Calculated properties

C<sub>15</sub>H<sub>17</sub>N<sub>3</sub>O<sub>5</sub> (P2<sub>1</sub>) by r²SCAN+rVV10 -> valence-band separation E<sub>v1</sub> − E<sub>v2</sub> 0.00 eV
Na2Zn3F8 (C2/m) by r²SCAN -> valence-band separation E<sub>v1</sub> − E<sub>v2</sub> 0.10 eV
La2SF4 (P42/mnm) by r²SCAN -> valence-band separation E<sub>v1</sub> − E<sub>v2</sub> 0.00 eV
Pb<sub>3</sub>O<sub>2</sub>Br<sub>2</sub> (Pnma) by r²SCAN+rVV10 -> valence-band separation E<sub>v1</sub> − E<sub>v2</sub> 0.00 eV
RbCdScCl<sub>6</sub> (P-31c) by r²SCAN+rVV10 -> valence-band separation E<sub>v1</sub> − E<sub>v2</sub> 0.00 eV
CsAgPmCl<sub>5</sub> (C2/c) by r²SCAN+rVV10 -> valence-band separation E<sub>v1</sub> − E<sub>v2</sub> 0.10 eV
RbC<sub>3</sub>O<sub>3</sub>N<sub>7</sub> (Pca2<sub>1</sub>) by r²SCAN -> valence-band separation E<sub>v1</sub> − E<sub>v2</sub> 0.00 eV
Rb<sub>3</sub>AlO<sub>3</sub> (C2/m) by r²SCAN -> valence-band separation E<sub>v1</sub> − E<sub>v2</sub> 0.00 eV
RbKNa2O2 (P-3m1) by r²SCAN -> valence-band separation E<sub>v1</sub> − E<sub>v2</sub> 0.00 eV
Ba2CdO2I2 (C2/m) by r²SCAN+rVV10 -> valence-band separation E<sub>v1</sub> − E<sub>v2</sub> 0.01 eV
C<sub>10</sub>H<sub>6</sub>OS<sub>2</sub> (P2<sub>1</sub>2<sub>1</sub>2<sub>1</sub>) by r²SCAN+rVV10 -> valence-band separation E<sub>v1</sub> − E<sub>v2</sub> 0.00 eV
BiCd<sub>2</sub>O<sub>2</sub>(PO<sub>4</sub>) (Cmc2<sub>1</sub>) by r²SCAN -> valence-band separation E<sub>v1</sub> − E<sub>v2</sub> 0.03 eV